| compound | system | theory | remark | result |
|---|---|---|---|---|
| thermal ALD of TiSi2 on Si-terminated C49-TiSi2(021) (axes a < c < b) from TiCl4, then Si2Cl6, then H2 | doses: 10 Pa for 2 s then 100 Pa for 10 s then 100 Pa for 10 s, with 5 s purges | a mean-field microkinetic model on RPBE//rev-vdW-DF2 (worse than guessing on published processes) | this model missed its lab check; no growth of TiSi2; that may be false, as this functional puts deposition too far uphill | net Si GPC at 100 °C 0.00 atoms/nm²; net Ti GPC at 100 °C 0.00 atoms/nm²; net Si GPC at 200 °C 0.00 atoms/nm²; net Ti GPC at 200 °C 0.00 atoms/nm²; net Si GPC at 300 °C 0.00 atoms/nm²; net Ti GPC at 300 °C 0.00 atoms/nm² |
| thermal ALD of TaSi2 on Si-terminated TaSi2(10-12) from Ta(CH3)3Cl2, then SiH2Cl2 | doses: 10 Pa for 2 s then 100 Pa for 10 s, with 5 s purges | a mean-field microkinetic model on r2SCAN+rVV10//rev-vdW-DF2 (worse than guessing on published processes) | this model missed its lab check; the model has no sink for the precursor's carbon, so any that stays limits growth; some by-products' volatility is assumed; saturation is unsure, as dense layers rebuild the surface; self-limited growth, with solid SiC favoured | net Si GPC at 400 °C 0.46 atoms/nm²; net Ta GPC at 400 °C 0.23 atoms/nm² |
| thermal ALD of WSi2 on Si-terminated tetragonal WSi2(112) using WO2Cl2 and then SiH2I2 | doses: 10 Pa for 2 s then 100 Pa for 10 s, with 5 s purges | a mean-field microkinetic model on RPBE//rev-vdW-DF2 (worse than guessing on published processes) | this model missed its lab check; some by-products' volatility is assumed; saturation is unsure, as dense layers rebuild the surface; no growth of WSi2, with solid SiO2 favoured; that may be false, as this functional puts deposition too far uphill; not yet steady | net Si GPC at 100 °C 0.00 atoms/nm²; net W GPC at 100 °C 0.0071 atoms/nm²; net Si GPC at 300 °C 0.00 atoms/nm²; net W GPC at 300 °C 0.00 atoms/nm²; net Si GPC at 400 °C -0.022 atoms/nm²; net W GPC at 400 °C 0.021 atoms/nm² |
| thermal TiSi ALD on Si-terminated TiSi(210) (b < c < a) using a TiI4/Si3H8 pulse sequence | doses: 10 Pa for 2 s then 100 Pa for 10 s, with 5 s purges | a mean-field microkinetic model on optB88-vdW//rev-vdW-DF2 (worse than guessing on published processes) | this model missed its lab check; some by-products' volatility is assumed; no growth of TiSi; that may be false, as this functional puts deposition too far uphill | net Si GPC at 400 °C 0.021 atoms/nm²; net Ti GPC at 400 °C 0.011 atoms/nm² |